DFT results

r²SCAN gives europium orthoniobate in C2/c, No. 15 a formation energy from the elements of -3.2 eV atom⁻¹. r²SCAN+rVV10 predicts that ZnB12H12 in P-1, No. 2 has a formation energy from the elements of -0.2 eV atom⁻¹. r²SCAN+rVV10 predicts that Y4SiTe2S in P2/m has a formation energy from the elements of -1.7 eV atom⁻¹. r²SCAN+U gives MgIn2VO6 in P1, No. 1 a formation energy from the elements of -2.3 eV atom⁻¹. r²SCAN predicts that Ba2PdAl2 in R-3m, No. 166 has a formation energy from the elements of -0.5 eV atom⁻¹. r²SCAN gives barium gallate in C2, No. 5 a formation energy from the elements of -2.3 eV atom⁻¹. r²SCAN gives Y3Rh4Sn in R-3m, No. 166 a formation energy from the elements of -0.8 eV atom⁻¹. r²SCAN+rVV10 predicts that ZnInAlTe2Se2 in C2, No. 5 has a formation energy from the elements of -0.7 eV atom⁻¹.